Calculated properties

| Formula | Symmetry | Method | Result |
|---|---|---|---|
| Ag₉Ge₂NO₁₁ | P1 | r2SCAN | single-crystal elastic constant C44 13.2 GPa; single-crystal elastic constant C55 11.3 GPa; single-crystal elastic constant C66 21.6 GPa; single-crystal elastic constant C14 8.6 GPa; single-crystal elastic constant C15 0.8 GPa; single-crystal elastic constant C16 -8.5 GPa |
| In₅Pd₂Sc₄ | P2/m | r2SCAN | V_zz(Pd) 12.4 ×10²¹ V/m²; Pd-site field-gradient asymmetry parameter 0.30; Pd quadrupolar coupling constant C_Q (absolute value) 197 MHz; highest NQR transition frequency for Pd 58.2 MHz |